Au4InY2Zn3 in #115 by DFT (r2SCAN) -> width of the hyperbolic region 0.00 eV, interband ε_2 averaged over 800–2500 nm 39
GaLa2MgSe5 in #36 by r²SCAN+rVV10 -> average partial charge on lanthanum by Bader partitioning 1.79 e, average partial charge on magnesium by Bader partitioning 1.68 e, average partial charge on gallium by Bader partitioning 0.90 e, average partial charge on selenium by Bader partitioning -1.23 e
ClCrO3Rb in #14 by r²SCAN shifted to the HSE06 gap -> static refractive index n(0) 1.83, clamped-ion dielectric permittivity ε(∞) 3.34, real part of the complex refractive index at 589 nm 1.88, long-wavelength refractive-index anisotropy 0.065, birefringence Δn at 589 nm 0.071, Abbe number 21
Eu2MnSi2O7 in P-421m by r²SCAN+U -> shear modulus μ 36.5 GPa, E-modulus 96.7 GPa, negative ratio of transverse to axial strain 0.32, D_calc 5.15 g cm⁻³, bulk modulus B 90.9 GPa, universal elastic anisotropy (A_U) 0.16